Calculated properties

compound  space group  case  method  remark  result  experiment
Pt2B(010) surface  Pnnm, orthorhombic  11.2 Å film  DFT-HSE06  -  computed energy gap 0.0 eV  -
AlZn4Au3Y2  C222, orthorhombic  substitutional Cu impurity at the Au site (8-fold site), 1 in 9  DFT-PBEsol  -  density of states within about 0.4 eV of the Fermi energy 0.461 states/eV per atom  -
ULiN2  I4_1/amd, tetragonal  substitutional O impurity at the N site, 1 in 16  DFT-r2SCAN  -  density of states within about 0.4 eV of the Fermi energy 0.312 states/eV per atom; electron spin polarization in an energy window around E_F 96.73 %; net magnetic moment of the simulation cell (spin only) 9 μB; maximum local spin moment 1.296 μB  -
Mn2BaC2  I4/mmm, tetragonal  -  DFT (LDA)  -  net magnetization 0.3 μB/atom  -
InZnPd4Sc2(10-10) surface  R-3m, rhombohedral  6.5 Å film  GAM  doubtful: it includes the strain energy of another functional's geometry  γ_surf 1.4 J m-2  -
VZrSb  -  (100)-oriented film, about 8 Å thick (on the ordered crystal's own axes)  HSEsol  -  E_vac − E_F 4.2 eV  -
In14Ni3Pd3  R3m, rhombohedral  substitutional Co impurity at the Ni site, 1 in 6  r2SCAN+rVV10  -  ΔE_sub 0.8 eV  -
IrB  Pnma  -  DFT (LDA)  doubtful: it includes the strain energy of another functional's geometry  formation energy per atom -0.3 eV per atom  -
GaMn4CuSe8  I-4m2, tetragonal  neutral Mn vacancy, 28-atom cell  DFT-PBEsol  -  mean outward displacement of first-shell atoms from the defect site -0.049 Å; largest displacement magnitude among host-lattice atoms 0.238 Å  -
Al2CS(110) surface  I-42d, tetragonal  8.9 Å film  WC  -  valence band maximum below the vacuum level 5.1 eV  -
In2Te3  Cm  Se substituting for Te (3-fold site), 1 in 21  DFT-HSE06  -  computed largest gap near E_F 0.851 eV; computed E_gap (HOMO-LUMO) 0.851 eV  undoped In2Te3 (F-43m): band gap = 1.0 eV (298 K)
Zn6NiIrBa2(11-20) surface  R-3m, rhombohedral  9.9 Å film  r2SCAN+rVV10  -  E_vac − E_F 3.3 eV  -